amorphous InGaZnO4, O atom (bonded to 2 In, 1 Ga and 1 Zn; 3.68 Å from the defect) at an O vacancy (charge +2; the missing O was bonded to 1 Ga and 3 Zn; nearest metals Zn at 2.1 Å, Zn at 2.1 Å, Ga at 2.1 Å, Zn at 2.3 Å and Ga at 3.1 Å); HSE06 on r²SCAN geometries (remark: such values missed their lab check; a learned potential made the glass); oxygen-17 quadrupolar coupling C_Q -3.28 MHz
alpha-quartz SiO₂ (#154), nitrogen-boron pair (N_O–B_Si), defect charge +1, C1 point symmetry; DFT (r2SCAN); average distance between the defect B atom and 2 neighboring O atoms 1.330 Å; N-O bond distance at the defect site 1.344 Å; total spin moment m_spin 1 μ_B
HfO₂ (#29), bismuth at the hafnium position (Bi_Hf), using elemental reference phases for the atomic chemical potentials; r²SCAN with HSE06 band edges (remark: not checked against measurements); midgap formation energy 8.00 eV; most stable charge state with the Fermi level at midgap -1 e